orthorhombic Sc$_5$Pd$_2$Ga$_5$ (Immm, No. 71) / r2SCAN / unscreened plasma frequency 2.64 eV / Fermi-surface rms average of v$_F$ 2.71 ×10⁵ m/s / bulk resistivity × electron mean free path 20.3 ×10⁻¹⁶ Ω m² / lowest Drude plasma frequency 2.40 eV / largest principal plasma frequency 2.81 eV / resistivity scaling figure of merit ρλ for the best axis 18.2 ×10⁻¹⁶ Ω m²